When InTlZn3Se6 (space group R3) is calculated with BEEF-vdW, the conduction-band effective mass is 0.07 m_0.
When a Se-on-O substitution (Se_O) in TaLaBa2O6 (space group R-3) (substitution level 1/18) is calculated with HSE, the theoretical max. energy gap near E_F is 3.703 eV and the theoretical highest occupied to lowest unoccupied eigenvalue gap is 3.703 eV.
When Nb2Ta3C5 (space group Immm) is calculated with GGA-PBEsol, the volume per atom is 11 Å³ per atom.
When ZnBaGe (11-20) (space group P6_3/mmc) (8.8 Å thick film) is calculated with MS-B86bl, the electron affinity is 2.6 eV.
We ran LDA on a neutral F vacancy in elpasolite Cs2NaBiF6 (space group Fm-3m) (30-atom cell, from the pure elements) (remark: doubtful: it includes the strain energy of another functional's geometry) and found that its ΔE_f is 5.5 eV.
When the (100) surface of BiF3 (space group Cmcm) (9.5 Å film) is calculated with HSE, the specific surface energy is 0.4 J/m².
We ran GGA-PBEsol on a Nb-on-Mo substitution (Nb_Mo) (site 2 of 4) in Mo7Ti (space group P4/mmm) (substitution level 1/28) and found that its D(E) averaged from about 0.4 eV below to about 0.4 eV above E_F is 0.576 states/eV per atom.
When HgTl2SiTe4 (001) (space group I-42m) (14.0 Å thick film) is calculated with r²SCAN, the work function φ is 5.3 eV.
We ran LDA on GaIn2P2Sb (100) (space group I-4m2) (8.4 Å thick film) and found that its electron affinity is 4.3 eV.
When AuPtCa4 (101) (space group P4/mmm) (12.1 Å thick film) is calculated with r2SCAN+D3(BJ), the D(E) averaged from about 0.2 eV below to about 0.2 eV above E_F is 0.327 states/eV per atom.
When HgTm (110) (space group Pm-3m) (10.4 Å thick film) is calculated with GGA-PBEsol, the specific surface energy is 0.9 J/m².
We ran PET-MAD-S 1.6 (machine-learned potential) on SnMg2SrSi (space group I4mm) and found that its volume per atom is 25 Å³ per atom.